DFT results

LAK on r²SCAN geometries predicts that a Zn atom (neighbours O at 1.94, 1.95, 2.05, 2.18 and 2.36 Å; nearest metal Zn at 2.74 Å; 4.52 Å from the defect) at interstitial H (charge 0; as H on metal; nearest metals Zn at 1.7 Å, Zn at 1.7 Å, Zn at 2.6 Å, Zn at 2.7 Å and Zn at 3.0 Å) in a-InGaZnO4 (cooling rate 270 K/ps) (remark: a learned potential made the glass; this form is never the stable one in HSE06) has a l = 0 component of the spin population in the atom's PAW augmentation sphere of -0.003 electrons, an atomic p spin population (PAW sphere) of 0.004 electrons and a d spin density integrated over the atom's PAW sphere of 0.017 electrons.

LAK on r²SCAN geometries predicts that an O atom (neighbours Zn at 1.93 Å (which has 3 O), Zn at 1.93 Å (4 O), Zn at 1.99 Å (4 O), Zn at 2.27 Å (4 O); 2.51 Å from the defect) at interstitial H (charge 0; as H on metal; nearest metals Zn at 1.7 Å, Zn at 1.9 Å, Ga at 2.9 Å, Zn at 3.6 Å and Ga at 3.7 Å) in amorphous Ga-Zn-O with Ga:Zn = 1:2 (remark: a learned potential made the glass; the structure isn't a minimum in HSE06; this form is never the stable one in HSE06) has a l = 0 component of the spin population in the atom's PAW augmentation sphere of 0.004 electrons and an atomic p spin population (PAW sphere) of 0.114 electrons.

r²SCAN predicts that an O atom (neighbours In at 2.16 Å (which has 5 O), In at 2.17 Å (4 O), In at 2.25 Å (6 O), In at 2.33 Å (6 O); 2.86 Å from the defect) at an O vacancy (charge +1; the missing O was bonded to 3 In and 1 Zn; nearest metals Zn at 2.0 Å, In at 2.1 Å, In at 2.5 Å, In at 3.0 Å and Zn at 3.6 Å) in amorphous In-Ga-Zn oxide (In:Ga:Zn = 4:2:3) (remark: a learned potential made the glass; it may ionize in a larger cell; this form is never the stable one in HSE06) has a l = 0 component of the spin population in the atom's PAW augmentation sphere of 0.010 electrons and an atomic p spin population (PAW sphere) of 0.055 electrons.

r²SCAN predicts that an O atom (neighbours Ga at 1.86 Å (which has 4 O), Ga at 1.98 Å (5 O), Ga at 2.04 Å (5 O), Ga at 2.28 Å (4 O); 4.73 Å from the defect) at an O vacancy (charge +1; the missing O was bonded to 2 Ga and 1 Zn; nearest metals Ga at 1.7 Å, Ga at 2.5 Å, Zn at 2.8 Å, Ga at 3.4 Å and Ga at 3.6 Å) in amorphous Ga-Zn-O with Ga:Zn = 5:1 (remark: a learned potential made the glass; it may ionize in a larger cell; this form is never the stable one in HSE06) has a l = 0 component of the spin population in the atom's PAW augmentation sphere of 0.009 electrons and an atomic p spin population (PAW sphere) of 0.041 electrons.

HSE06 on r²SCAN geometries predicts that an In atom (neighbours O at 2.08, 2.13, 2.14, 2.18 and 2.20 Å; H at 2.09 Å; nearest metal Ga at 2.91 Å; 2.09 Å from the defect) at an O vacancy holding two H (charge +1; as H2; the missing O was bonded to 2 In, 1 Ga and 1 Zn; nearest metals Zn at 2.3 Å, In at 2.3 Å, In at 2.5 Å, Ga at 2.5 Å and In at 3.3 Å) in amorphous multicomponent oxide with In, Ga and Zn cations in a mole ratio of 1:2:1 (remark: a learned potential made the glass; this form is never the stable one in HSE06) has a l = 0 component of the spin population in the atom's PAW augmentation sphere of 0.016 electrons, an atomic p spin population (PAW sphere) of 0.025 electrons and a d spin density integrated over the atom's PAW sphere of 0.011 electrons.

LAK on r²SCAN geometries gives an O atom (neighbours Ga at 1.88 Å (which has 4 O), Ga at 1.88 Å (3 O), In at 2.13 Å (6 O); 2.85 Å from the defect) at an O vacancy (charge +1; the missing O was bonded to 2 In and 1 Ga; nearest metals Ga at 1.8 Å, In at 2.1 Å, In at 2.7 Å, In at 2.9 Å and In at 3.7 Å) in amorphous In-Ga-O with In:Ga = 3:1 (remark: a learned potential made the glass; this form is never the stable one in HSE06) a l = 0 component of the spin population in the atom's PAW augmentation sphere of 0.007 electrons and an atomic p spin population (PAW sphere) of 0.066 electrons.

r²SCAN gives an O atom (neighbours Zn at 1.88 Å (which has 3 O), Zn at 1.95 Å (4 O), In at 2.17 Å (6 O); H at 2.28 Å; 2.28 Å from the defect) with the most spin in its sphere at interstitial H (charge 0; as H on metal; nearest metals Zn at 1.7 Å, Zn at 2.0 Å, Ga at 2.6 Å, Ga at 3.3 Å and In at 3.3 Å) in amorphous In-Ga-Zn oxide (In:Ga:Zn = 1:1:2) (remark: a learned potential made the glass; the structure isn't a minimum in HSE06; this form is never the stable one in HSE06) a l = 0 component of the spin population in the atom's PAW augmentation sphere of 0.005 electrons and an atomic p spin population (PAW sphere) of 0.261 electrons.

LAK on r²SCAN geometries predicts that an O atom (neighbours Ga at 1.80 Å (which has 3 O), Zn at 1.94 Å (4 O), Zn at 2.01 Å (4 O); 1.85 Å from the defect) at an O vacancy (charge +1; the missing O was bonded to 2 Ga and 1 Zn; nearest metals Ga at 1.6 Å, Ga at 1.9 Å, Zn at 2.1 Å, Zn at 3.8 Å and Ga at 3.8 Å) in amorphous multicomponent oxide with In, Ga and Zn cations in a mole ratio of 1:3:2 (remark: a learned potential made the glass; this form is never the stable one in HSE06) has a l = 0 component of the spin population in the atom's PAW augmentation sphere of 0.006 electrons and an atomic p spin population (PAW sphere) of 0.070 electrons.

r²SCAN predicts that an In atom (neighbours O at 2.08, 2.15, 2.18, 2.24, 2.27 and 2.28 Å; nearest metal Ga at 3.01 Å; 4.54 Å from the defect) at an O vacancy (charge +1; the missing O was bonded to 1 Ga and 3 Zn; nearest metals Zn at 2.1 Å, Zn at 2.2 Å, Zn at 2.5 Å, Ga at 2.5 Å and Ga at 3.1 Å) in amorphous multicomponent oxide with In, Ga and Zn cations in a mole ratio of 1:3:6 (remark: a learned potential made the glass; this form is never the stable one in HSE06) has a l = 0 component of the spin population in the atom's PAW augmentation sphere of -0.001 electrons, an atomic p spin population (PAW sphere) of -0.001 electrons and a d spin density integrated over the atom's PAW sphere of 0.000 electrons.

r²SCAN gives an O atom (neighbours Zn at 2.00 Å (which has 4 O), In at 2.11 Å (5 O), In at 2.17 Å (5 O), In at 2.26 Å (4 O); 2.55 Å from the defect) at an O vacancy holding one H (charge 0; as H on metal; the missing O was bonded to 2 In and 2 Zn; nearest metals In at 1.8 Å, In at 2.0 Å, In at 2.5 Å, Zn at 2.5 Å and Zn at 2.8 Å) in amorphous multicomponent oxide with In, Ga and Zn cations in a mole ratio of 5:1:6 (remark: a learned potential made the glass; it may ionize in a larger cell; this form is never the stable one in HSE06) a l = 0 component of the spin population in the atom's PAW augmentation sphere of 0.004 electrons and an atomic p spin population (PAW sphere) of 0.043 electrons.

r²SCAN gives a Ga atom (neighbours O at 1.90, 1.92, 1.93, 2.05 and 2.12 Å; nearest metal Ga at 2.90 Å; 3.71 Å from the defect) at an O vacancy (charge +1; the missing O was bonded to 3 Ga; nearest metals Ga at 1.7 Å, Ga at 2.0 Å, Ga at 2.3 Å, Ga at 3.3 Å and Ga at 3.3 Å) in amorphous Ga2O3 (remark: a learned potential made the glass; this form is never the stable one in HSE06) a l = 0 component of the spin population in the atom's PAW augmentation sphere of 0.004 electrons, an atomic p spin population (PAW sphere) of 0.002 electrons and a d spin density integrated over the atom's PAW sphere of 0.000 electrons.

HSE06 on r²SCAN geometries predicts that an In atom (neighbours O at 2.05, 2.12, 2.14 and 2.32 Å; nearest metal Zn at 3.21 Å; 1.99 Å from the defect) with the most spin in its sphere at an O vacancy (charge +1; the missing O was bonded to 3 In and 1 Zn; nearest metals In at 2.0 Å, In at 2.3 Å, Zn at 2.4 Å, In at 2.4 Å and Zn at 3.2 Å) in amorphous multicomponent oxide with In, Ga and Zn cations in a mole ratio of 4:1:1 (remark: a learned potential made the glass; it may ionize in a larger cell; this form is never the stable one in HSE06) has a l = 0 component of the spin population in the atom's PAW augmentation sphere of 0.103 electrons, an atomic p spin population (PAW sphere) of 0.069 electrons and a d spin density integrated over the atom's PAW sphere of 0.009 electrons.